reaction Ni(CH3CH(CH2)NC(CH3)NCH(CH3)CH3)(iPr-amd)* → Ni(iPr-amd)* + CH3CH(CH2)NC(CH3)NCH(CH3)CH3* on Ni/Si-terminated NiSi(010) (axes b < a < c), iPr-amd: N,N'-diisopropylacetamidinate
functional: r2SCAN+rVV10//rev-vdW-DF2
remark: this method puts whole depositions too far uphill; the surface itself rearranges
Δ_rE for separately adsorbed species: -1.89 eV

1,3-CHD_ads → cyclo[CH2CHCHCHCHCH]_ads + H_ads on the (100) facet of Rh, chd: 1,3-cyclohexadiene
functional: r2SCAN+rVV10//rev-vdW-DF2
remark: not checked against measurements
Δ_rE for separately adsorbed species: -0.72 eV

the reaction SiH3Br* → SiH2Br* + H* on Sc/Si-terminated ScSi(010) (axes c < a < b)
functional: rev-vdW-DF2
remark: not checked against measurements; a bond is so stretched that an adsorbate may be little more than its pieces
Δ_rE for separately adsorbed species: -0.67 eV

amorphous Si3N4 with NH2 and NH surface densities of 4.3 and 4.3 nm⁻², etch step (*N)3Si(OH) + H2O(g) → (*N)2Si(OH)2 + *NH (H2O breaking the Si-N back bond, with a neighbouring group of the surface as the proton's relay), cleavage of the 1.73 Å bond of the Si initially coordinated by O at 1.65 Å and N at 1.73, 1.78 and 1.79 Å, cell area 1.16 nm²
functional: rev-vdW-DF2//r2SCAN+rVV10
remark: not checked against measurements; its edge-sharing tetrahedra may be unusually reactive; one patch of a glass that a learned potential made; one site of one small amorphous model; the surface is metastable, as it has a lower form
ΔE_rxn from isolated reactants to product: -0.24 eV

cleavage of CH2* into CH* and H* on Al/Cu-terminated η2-CuAl(001) (setting with b shortest and a longest)
functional: r2SCAN+rVV10//rev-vdW-DF2
remark: not checked against measurements
Δ_rE for separately adsorbed species: 0.37 eV

dissociation of adsorbed Al(CH3CH(CH2)CH3)(ethylcyclopentadienyl) into adsorbed Al(ethylcyclopentadienyl) and adsorbed CH3CH(CH2)CH3 on the Al/Ru-terminated (110) surface of RuAl
functional: optB88-vdW//rev-vdW-DF2
remark: this method puts whole depositions too far uphill; an adsorbate's ring lies on the surface, and has nearly left its metal
Δ_rE for separately adsorbed species: 0.03 eV

reaction AlH(N(CH3)2)2* → Al(N(CH3)2)2* + H* on Al-terminated D023-ZrAl3(110)
functional: rev-vdW-DF2
remark: this method puts whole depositions too far uphill
Δ_rE for separately adsorbed species: 0.21 eV

reaction Al(EtCp)Cl* → AlCl* + (EtCp)* on Al-terminated Ni2Al3(10-11)
functional: RPBE//rev-vdW-DF2
remark: this method puts whole depositions too far uphill
Δ_rE for separately adsorbed species: -0.89 eV

surface step CH3C* + O* → CH2C* + OH* on the (100) face of iridium
functional: RPBE//rev-vdW-DF2
remark: not checked against measurements
Δ_rE for separately adsorbed species: 0.17 eV

Hf(CH3O)* + H* ⟶ Hf* + CH3OH* over the Si termination of HfSi(210) (axes b < c < a)
functional: rev-vdW-DF2
remark: this method puts whole depositions too far uphill
Δ_rE for separately adsorbed species: 1.60 eV

SiH3Cl(ads) → SiH2Cl(ads) + H(ads) on TaSi2(10-12) (Si termination, I precoverage 6.5 nm⁻²), in-plane cell area 1.53 nm²
functional: RPBE//rev-vdW-DF2
remark: not checked against measurements; the surface itself rearranges; an adsorbed state may be short-lived; the search may have missed a lower arrangement of the layer
Δ_rE for separately adsorbed species: 1.79 eV

borophosphosilicate glass (Si28B6P4O75, B:P:Si = 3:2:14), reaction P-O + H2S → P-SH + H-O of one molecule with one P-O bond, one 1.57 Å P–O bond picked for a low transition state and a low product, attacked P bonded to 4 O, leaving O bonded to 1 P and 1 Si at 151° to the bond
functional: r2SCAN+rVV10
remark: this method missed its lab check on reaction energies; the glass is a bond-switching model
reaction energy relative to the gas-phase molecule and the pristine glass (negative = exothermic): -0.10 eV

otherwise H-covered Ge(001)-2×1, reaction SiH2CH3* + H* → SiH2* + CH4(g) (elimination from an adsorbed fragment; the group's CH3 leaves with the other site's H) at neighbouring atoms of two dimers in one row (Ge-SiH2CH3 and Ge-H), 2.56 nm² cell
functional: rev-vdW-DF2//r2SCAN+rVV10
remark: not checked against measurements; a state with two lone dangling bonds may have a lower, spin-polarized form; other bonds change too; the path's product lies well above the lowest
surface reaction energy excluding product desorption: 0.92 eV

hydroxylated monoclinic HfO2(-111) with 2.3 terminal and 2.3 bridging OH/nm², reaction O-H* + Ni(iPr-amd)2 → O-Ni(iPr-amd)* + HiPr-amd (first ligand exchange; iPr-amd = N,N'-diisopropylacetamidinato), A = 1.31 nm² per surface cell
functional: rev-vdW-DF2//r2SCAN+rVV10
remark: not checked against measurements
energy of reaction between isolated reactants and isolated products: -0.96 eV
energy of the separated products relative to the separated reactants, at the best site found: -0.94 eV
reaction energy ΔE, separated reactants → adsorbed products (before desorption): -2.02 eV
energy required to desorb the gaseous product: 1.05 eV

reaction Hf(CH3O)(MeCp)2N* + H* → Hf(MeCp)2N* + CH3OH* on Hf/N-terminated HfN(100)
functional: optB88-vdW//rev-vdW-DF2
remark: this method puts whole depositions too far uphill; an adsorbate's ring lies on the surface, and has nearly left its metal
Δ_rE for separately adsorbed species: 1.74 eV

low-density non-crystalline SiO2, reaction Si-O + HCl → Si-Cl + H-O of one molecule with one Si-O bond, one bond selected for low E_TS, r = 1.62 Å, CN(attacked Si) = 4 O, CN(leaving O) = 2 Si, θ(Si–O–Si) = 123°
functional: PBE0-D3(BJ) on r2SCAN+rVV10 geometries
remark: the same calculation in r2SCAN+rVV10 missed its lab check on reaction energies; the glass is a bond-switching model; the attacked bond doesn't fully break
reaction energy relative to the gas-phase molecule and the pristine glass (negative = exothermic): 0.45 eV